Calculations on a neutral O vacancy in UOTe (P4/nmm) (24-atom cell, from the pure elements) with SevenNet-l3i5 (machine-learned potential) yield a defect formation enthalpy ΔHf of 5.23 eV. With r2SCAN meta-GGA, we obtain for a neutral gallium vacancy (3-fold site) in Sr6Ga5N (R-3c) (24-atom cell, from the pure elements) a defect formation enthalpy ΔHf of 1.62 eV. With r2SCAN meta-GGA, we obtain for a neutral indium vacancy in Au5InGe (P4/mmm) (28-atom cell, from the pure elements) a defect formation enthalpy ΔHf of 0.97 eV. Calculations on neutral antisite hafnium on the vanadium sublattice in ordered Hf0.5Ti0.5V4Si3 (C2) (32-atom cell, from the pure elements) with HSE06 hybrid DFT (remark: doubtful: it includes the strain energy of another functional's geometry) yield a defect formation enthalpy ΔHf of 0.21 eV. With HSE06 hybrid DFT, we obtain for a neutral Ga-on-Cu antisite in Au4CuGa2 (Pbam) (28-atom cell, from the pure elements) (remark: doubtful: it includes the strain energy of another functional's geometry) a defect formation enthalpy ΔHf of -0.05 eV. Calculations on a neutral hafnium vacancy (site 1 of 2) in Hf4MoC3N2 (R-3m) (30-atom cell, from the pure elements) with GGA-PBEsol yield a defect formation enthalpy ΔHf of 5.75 eV. With GGA-PBEsol, we obtain for a neutral magnesium vacancy (site 3 of 3) in ordered Mg0.75Zn0.25O (C2/m) (32-atom cell, from the pure elements) (remark: doubtful) a defect formation enthalpy ΔHf of 8.00 eV. With revTPSS, we obtain for neutral antisite sodium on the aluminum sublattice in Cs2NaAlF6 (Fm-3m) (40-atom cell, from the pure elements) (remark: doubtful: it includes the strain energy of another functional's geometry) a defect formation enthalpy ΔHf of 10.88 eV.